Calculated properties

Am2Se2S (Cmcm) by r²SCAN+rVV10 => product of resistivity and electron mean free path along the least favourable axis 55.0 ×10⁻¹⁶ Ω m², degree of spin polarization of the current 100 %
W2Hf4C3P3 (C2/c) by DFT (r2SCAN) => product of resistivity and electron mean free path along the least favourable axis 33.9 ×10⁻¹⁶ Ω m²